When the Σ39 (752)[-111] symmetric tilt grain boundary in fcc Rh is calculated with RPBE (remark: the same calculation in r2SCAN missed its lab check), the E_GB is 1.416 J/m^2.
We ran RPBE on the (22-49)[1-100] symmetric tilt grain boundary in hcp Ru (remark: the same calculation in r2SCAN missed its lab check) and found that its E_GB is 2.018 J/m^2.
When the Σ17 (410)[001] symmetric tilt grain boundary in rutile SnO2 is calculated with DFT (r2SCAN) (remark: not checked against measurements; a lower structure may exist; may depend on the cell's size), the E_GB is 1.621 J/m^2 and the boundary excess volume V_xs per unit area is 0.31 angstrom.
When the Σ49 (9-14)[11-2] symmetric tilt grain boundary in bcc Mo is calculated with RPBE (remark: the same calculation in r2SCAN missed its lab check), the E_GB is 2.087 J/m^2.
When the Σ33 [1-10](554) symmetrical tilt grain boundary in body-centered cubic tungsten is calculated with RPBE (remark: the same calculation in r2SCAN missed its lab check), the E_GB is 2.459 J/m^2.
When the Σ37 (750)[001] symmetric tilt grain boundary in bcc Nb is calculated with DFT (r2SCAN) (remark: this method missed its lab check), the E_GB is 0.802 J/m^2 and the V_xs/A is 0.15 angstrom.
When the Σ3 (55-7)//(-1-13) asymmetric [1-10] tilt grain boundary in cubic diamond Ge is calculated with DFT (r2SCAN) (remark: not checked against measurements; a lower structure may exist; may depend on the cell's size), the E_GB is 0.516 J/m^2 and the boundary excess volume V_xs per unit area is 0.28 angstrom.
We ran DFT (r2SCAN) on the Σ11 (113)[1-10] symmetric tilt grain boundary in CsCl-type NiAl (remark: not checked against measurements) and found that its E_GB is 1.142 J/m^2 and its V_xs/A is 0.30 angstrom.
When the Σ29 (423)[11-2] symmetric tilt grain boundary in rock-salt TiN is calculated with DFT (PBEsol) (remark: not checked against measurements), the E_GB is 2.598 J/m^2.
When the asymmetric 45.0° grain boundary (4 -4 1)/(-1 -14 10) (Σ99) in fcc Ir is calculated with DFT (r2SCAN) (remark: not checked against measurements), the E_GB is 1.94 J/m^2.
We ran DFT (r2SCAN) on the Σ25 (534)[11-2] symmetric tilt grain boundary in fcc Cu (remark: this method missed its lab check) and found that its E_GB is 0.879 J/m^2 and its V_xs/A is 0.25 angstrom.
We ran DFT (r2SCAN) on the Σ59 (553)[1-10] symmetric tilt grain boundary in rock-salt TiC (remark: not checked against measurements) and found that its E_GB is 2.516 J/m^2 and its boundary excess volume V_xs per unit area is 0.42 angstrom.
We ran DFT (r2SCAN) on the Σ3 (111)[1-10] symmetric tilt grain boundary in CsCl-type IrAl (remark: not checked against measurements) and found that its E_GB is 1.556 J/m^2 and its V_xs/A is 0.63 angstrom.
We ran RPBE on the (20-21) twin boundary in WC-type WC (remark: not checked against measurements) and found that its E_GB is 2.501 J/m^2.
We ran DFT (r2SCAN) on the Σ27 (115)[1-10] symmetric tilt grain boundary in CsCl-type RhAl (remark: not checked against measurements) and found that its E_GB is 1.469 J/m^2 and its V_xs/A is 0.41 angstrom.
We ran DFT (PBEsol) on a (111) twinning interface in monoclinic ZrO2 (remark: not checked against measurements) and found that its E_GB is 0.941 J/m^2.